Computed values

Formula, Symmetry, Method, Remark, Energy of mixing from Zr2Si2TeSe and Zr2Si2TeS in the P4mm structure [meV/atom]
Zr4Si4Te2SeS, I4mm, LDA (VWN), doubtful: it includes the strain energy of another functional's geometry, 2.004